Simulation summary

AlSb (space group Pa-3); PET-OMat-S (machine-learned potential); min. optical phonon freq. at Γ (imag. as negative): 43.38 cm-1
ZrGe2Si3N8 (space group C2); SevenNet-0 (machine-learned potential); min. optical phonon freq. at Γ (imag. as negative): 111.4 cm-1
SnGeO2 (space group P4/nmm), +4.5% biaxial strain in the (001) plane; rev-vdW-DF2; min. optical phonon freq. at Γ (imag. as negative): -161.3 cm-1
B2NP (space group P3m1), +1% uniaxial strain along [1-100]; LDA; min. optical phonon freq. at Γ (imag. as negative): 267.9 cm-1
fluorite-type CoSi2, under biaxial strain of -1.6% in the (001) plane; PET-MAD-S 1.6 (machine-learned potential); min. optical phonon freq. at Γ (imag. as negative): 284.1 cm-1
PtS2 (space group P-3m1), -1.6% biaxial strain in the (0001) plane; GFN1-xTB (tight binding); min. optical phonon freq. at Γ (imag. as negative): -321.2 cm-1
Ge2Si9C (space group P3m1); GFN1-xTB (tight binding); min. optical phonon freq. at Γ (imag. as negative): 47.81 cm-1
WO3 (space group Pm-3m), -0.75% biaxial strain in the (001) plane; GGA-PBE; min. optical phonon freq. at Γ (imag. as negative): -321.0 cm-1
rhombohedral Al4C3, under biaxial strain of +1.5% in the (0001) plane; GGA-PBE; min. optical phonon freq. at Γ (imag. as negative): 170.1 cm-1
corundum-type In2O3 (space group R-3c), sheared by +1.5% between the [1-100] and [0001] axes; GGA-PBEsol; min. optical phonon freq. at Γ (imag. as negative): 121.5 cm-1
SnCsI2Br perovskite (space group P4/mmm), uniaxial ε_[100] = +1.5%, ε_⊥ = 0; GGA-PBEsol; min. optical phonon freq. at Γ (imag. as negative): -62.80 cm-1
SnPtInLi (space group F-43m); PET-MAD-S 1.6 (machine-learned potential); min. optical phonon freq. at Γ (imag. as negative): 88.45 cm-1